DFT results

| Compound | System | Functional | Remark | Formation energy from the clean slab per 2 N substituted for 3 O (NH3 consumed, H2O released, negative if exothermic) [eV] |
|---|---|---|---|---|
| isolated slab with 8 metal-atom layers built from bulk ferroelectric Pca21 Hf0.5Zr0.5O2 in the (011) orientation | polar axis c, Hf and Zr in alternate planes, with 1 × (3 O replaced by 2 N) on each face per 37 Å² cell | HSE06 on r2SCAN+rVV10 geometries | not checked against measurements; includes the effect of the field from its faces' net charge; rough, as the bare film leaves this phase | 4.570 |